Calculations on the Ti_Nb^0 defect in Zr2Ti3NbN6 (P3m1, No. 156) (48-site supercell, all Δμ = 0 relative to the elemental phases) with r2SCAN+D3(BJ)-ATM yield an energy of formation of -1.66 eV. Calculations on a neutral Si vacancy (3-fold site) in Zr3Ni2Si4 (C2/m) (27-atom cell, from the pure elements) with r2SCAN yield an energy of formation of 2.26 eV. Calculations on the H_i^0 defect in RbO4Br (Pnma, No. 62) (48-site supercell, all Δμ = 0 relative to the elemental phases) with HSE06 yield an energy of formation of -0.36 eV. With HSE06+D3(BJ), we obtain for the Nb_i^0 defect in TaNb2MoS8 (Pmm2, No. 25) (24-site supercell, all Δμ = 0 relative to the elemental phases) (remark: doubtful: it includes the strain energy of another functional's geometry) an energy of formation of -3.22 eV. With r2SCAN, we obtain for the V_Ca^0 defect (next to 3 Ca, 1 La and 12 Ni) in Ca3LaNi8 (R3m, No. 160) (36-site supercell, all Δμ = 0 relative to the elemental phases) an energy of formation of 0.66 eV. With r2SCAN, we obtain for the V_Ge^0 defect (site 6 of 7) in Ge7Si5 (Pm, No. 6) (in the silicon-rich limit, using a cell of 24 atoms) an energy of formation of 3.66 eV. With PBEsol, we obtain for a neutral Hg vacancy (site 1 of 4) in Mg2CdHg4Te7 (Cm) (42-atom cell, from the pure elements) an energy of formation of 1.66 eV. Calculations on the Ba_Sr^0 defect (site 2 of 2) in ordered Ba0.25Sr0.75S (Cmmm, No. 65) (48-site supercell, all Δμ = 0 relative to the elemental phases) with r2SCAN+D3(BJ)-ATM yield an energy of formation of 0.12 eV. Calculations on the V_Nb^0 defect in TiNbC (R-3m, No. 166) (24-site supercell, all Δμ = 0 relative to the elemental phases) with r2SCAN yield an energy of formation of 4.21 eV. Calculations on the V_Rh^0 defect in Rh6In3B2Sn2 (P-62m, No. 189) (26-site supercell, all Δμ = 0 relative to the elemental phases) with MS-B86bl (remark: doubtful: it includes the strain energy of another functional's geometry) yield an energy of formation of 1.91 eV. Calculations on a neutral Sc interstitial in ScPdSi (P31m) (27-atom cell, from the pure elements) with PET-OMat-S (machine-learned potential) yield an energy of formation of 3.41 eV. With r2SCAN+SOC, we obtain for a neutral Te vacancy (site 5 of 6) in Mo4SSeTe6 (Cm) (24-atom cell, from the pure elements) (remark: doubtful: it includes the strain energy of another functional's geometry) an energy of formation of 2.43 eV.